Computed values

- Au solute at the Σ5(310)[001] STGB in fcc Cu, substituting on the most open Cu site, one solute atom per 0.81 nm²: r2SCAN (remark: this method missed its lab check) E_seg vs. substitutional solute in bulk Cu (E_seg < 0: segregation favored) -0.68 eV
- BuPO3H2 adsorbed on bare Co(0001), coverage 0.68 per nm², intact: rev-vdW-DF2 shortest O-Co bond length between adsorbate and surface 2.14 Å
- dissociation of adsorbed SiH2Cl into adsorbed SiHCl and H on Mo/Si-terminated tetragonal MoSi2(110): harmonic transition-state theory on optB88-vdW//rev-vdW-DF2 (remark: the same calculation in rev-vdW-DF2 missed its lab check on barriers) base-10 logarithm of the forward reaction rate constant in s⁻¹ at 200 °C 10.6, base-10 logarithm of the forward reaction rate constant in s⁻¹ at 300 °C 11.0, base-10 logarithm of the forward reaction rate constant in s⁻¹ at 400 °C 11.3, log10 of the reverse rate constant in s⁻¹ at 300 °C, per site at unit coverages 9.6
- the reaction TiI2* + H* → TiI* + HI* on N/Ti-terminated TiN(100): r2SCAN+rVV10//rev-vdW-DF2 (remark: this method puts whole depositions too far uphill) ΔrE for separately adsorbed species 2.62 eV
- Ge–Ge bond scission by OH⁻ in water for the germanium model cluster GeH(GeH3)(OH)–GeH3, 3 further explicit waters, etchant at 1 mol/L, associative path: LC-ωPBE-D3(BJ)/SMD//B3LYP-D4 (remark: this method missed its lab check; ωB97M-V's barriers for Ge and SiGe are far above those from measured etch rates) ΔG‡(25 °C, largest rise from reactants or any earlier minimum) 89.6 kJ/mol, log10(k_Eyring/s⁻¹) per bond at 25 °C with 1 mol/L etchant -2.9
- monoclinic HfO2, Ca substitutional on Hf (Ca_Hf), charge -2, no free-carrier scattering, averaged over directions: r2SCAN + T-matrix and Boltzmann transport (remark: this method missed its lab check on dopants that give free carriers; the defect's scattering is probably a little low; the host's anharmonic force constants fit less well than usual) lattice thermal conductivity (LTC) with 1 × 10^17 defects/cm^3 at room temperature 13.0 W/mK, phonon heat conductivity for 1 × 10¹⁸ defects per cubic centimetre at room temperature 13.0 W/mK, κph (T = 300 K, n_def = 1 × 10¹⁹ cm⁻³) 12.8 W/mK, κL at room temperature with 1 × 10²⁰ defects/cm³ 11.5 W/mK, κ_lat(300 K) at a defect concentration of 1×10²¹ cm⁻³ 7.11 W/mK
- interstitial oxygen at the Σ3 (111)[1-10] symmetric tilt grain boundary in NiAl with the CsCl structure, 1.76 solute atoms per nm²: r2SCAN + Landauer transport (remark: this method missed its lab check on pure metals' clean boundaries; may not be converged) RA_doped − RA_clean 0.102 fΩ m², RA 0.802 fΩ m², mean probability of electron backscattering at the interface 46.4 %, area-normalized Landauer conductance 0.5790 ×10¹⁵ S/m²
- SiH3/Si(100)-p(2×2), clean surface with buckled dimers, coverage 0.85 per nm², intact: RPBE-D3//r2SCAN+rVV10 (remark: the same calculation in r2SCAN+rVV10 missed its lab check; at best metastable, as a reacted form is lower in r2SCAN+rVV10) adsorption energy E_ads (negative = exothermic) -2.52 eV